Q: What does LDA give for a (0 1 0) slab of nickel monosilicide (Pmmn) (slab thickness = 8.1 Å) (remark: doubtful: it includes the strain energy of another functional's geometry)?
A: The E_surf is 2.00 J m⁻².

Q: What does LDA give for the (110) surface of Li3Cd (Fm-3m) (11.6 Å film)?
A: The DOS within ~0.2 eV of E_F is 0.465 states/eV per atom.

Task: estimate the SevenNet-0 (machine-learned potential) result for a (11-20) slab of nickeline (nickel monoarsenide) (slab thickness = 5.5 Å).
Answer: E_surf 0.88 J m⁻²

Task: estimate the PBE result for Ga2ScInN4 (Pmmm).
Answer: DOS within ~0.4 eV of E_F 0.063 states/eV per atom

Task: estimate the HSE06@PBE result for Lu2Si3N4O3 (P-421m).
Answer: calculated bandgap energy 3.91 eV

Task: estimate the r2SCAN+D3(BJ) result for Sb6Se2Te7 (C2/m).
Answer: calculated bandgap energy 0.34 eV

Q: What does LDA give for the (010) surface of B33 ZrNi (Cmcm) (10.0 Å film)?
A: The electron work function is 3.86 eV.

Q: What does r2SCAN give for a (0 1 0) slab of Hg2ZnTe3 (Imm2) (slab thickness = 13.3 Å)?
A: The ionization energy is 5.17 eV.